DFT results

compound  symmetry  system  theory  remark  formation energy per atom [eV/atom]
rhombohedral AlScY₂N₄  #160  -  PET-OMAD-S (machine-learned potential)  -  -1.7
rhombohedral Cu₃InO₂  #166  -  DFT-PBEsol  -  -0.4
In4Se3S  Pm  -  r2SCAN+D4  -  -0.7
Zr2VN3  P-3m1  -  DFT-PBEsol  doubtful  -1.6
InAlSSe  Pm  -  MACE-MPA-0+D3(BJ) (machine-learned potential)  -  -0.6
trigonal VSe₂ (vanadium diselenide)  #164  2D sheet, number of layers: 1  PET-OMat-S (machine-learned potential)  not the ground state; doubtful: it includes the strain energy of another functional's geometry  -0.7
orthorhombic AuP₂I  #51  -  rVV10  doubtful: it includes the strain energy of another functional's geometry  0.0
monoclinic Si₇Ge₂C₂Sn₃  #8  -  SCAN  doubtful: it includes the strain energy of another functional's geometry  0.4
rhombohedral AlInTe₃  #148  -  PBE+D3(BJ)  doubtful: it includes the strain energy of another functional's geometry  -0.3
rhombohedral BiYSSe₂  #160  -  SCAN  doubtful: it includes the strain energy of another functional's geometry  -1.3
triclinic Sn₂Zn₄SiGeN₈  #1  -  PBE+D3  doubtful: it includes the strain energy of another functional's geometry  -0.2
monoclinic V₂GaAlSe₈  #5  -  DFT-r2SCAN  doubtful: it includes the strain energy of another functional's geometry  -0.6
rhombohedral Sn₄GeSeTe₄  #160  -  PET-OMAD-S (machine-learned potential)  -  -0.3
rhombohedral GaAl₃H₁₂  #166  -  AM05  -  0.1
monoclinic MoTiZr₂Si₈  #3  -  DFT-PBEsol  doubtful: it includes the strain energy of another functional's geometry  -0.6
cubic ScLi₃  #221  -  PET-OMat-S (machine-learned potential)  -  0.2